With ωB97M-V//ωB97X-D3(BJ), we obtain for gaseous Si(SiCl3)Cl (name: chloro(trichlorosilyl)silicon) a silicon 3p content of the orbital vacated by vertical electron removal of 47 %, a chlorine 3p content of the orbital vacated by vertical electron removal of 30 %, a silicon 3s content of the orbital vacated by vertical electron removal of 17 %, a weight of the vertical-ionisation hole orbital outside the span of the occupied free-atom shells of 6 % and an RMS radius of the orbital vacated by vertical ionization of 2.1 angstrom.
Calculations on the protonolysis reaction InF3(g) + HI(g) → InF2I(g) + HF(g) with ωB97X-D3(BJ) yield a length of the reacting In–F bond in the first reactant of 1.92 angstrom, a MBO of the reacting In–F bond in reactant 1 of 0.91, a Hirshfeld atomic charge on indium in reactant 1 of 0.99 e, a R_H–I (reacting bond in reactant 2) of 1.61 angstrom and a MBO(H–I) for the reacting bond in the second reactant of 0.99.